Computed values

HSE06 predicts that OsSbS (Fdd2) (temperature: 300) has a phonon thermal conductivity in the direction of highest conductivity at 300 K from HSE06 Boltzmann transport calculations of 32.14 W/(m K), a direction-averaged LTC in the isotopically pure limit at 300 K (phonon BTE at the HSE06 level) of 29.03 W/(m K), a 4-phonon scattering normalised by total scattering for heat-transporting modes at 300 K (phonon Boltzmann equation, HSE06 hybrid DFT) of 1.9 %, a HSE06 BTE mean free path Λ$_{50}$ at 50% thermal conductivity accumulation at 300 K of 150.9 nm, an aa component of the lattice thermal conductivity tensor at 300 K (phonon Boltzmann equation, DFT-HSE06) of 29.21 W/(m K) and a HSE06 phonon thermal conductivity in the b direction at 300 K from Boltzmann transport theory of 24.00 W/(m K).